First-principles data

At the PBEsol on HSE06 geometries level, Mo in an interstitial position in monoclinic hafnium(IV) oxide (No. 14) (charge +2, spin 1, about Ci symmetry, nucleus: Hf with 7 O at 2.05 to 2.30 Å and 1 Mo at 2.56 Å, 2.56 Å from the atom with the most spin, mean of 2 alike) (remark: hardly checked against measurements for such a metal; the ground state is unsure; the isotropic part lacks core polarization) shows a ¹⁷⁷Hf Fermi contact hyperfine interaction of -2.27 MHz and a ¹⁷⁷Hf dipolar HFC A<sub>dip</sub> (A∥ = A<sub>iso</sub> + 2A_dip) of -0.18 MHz.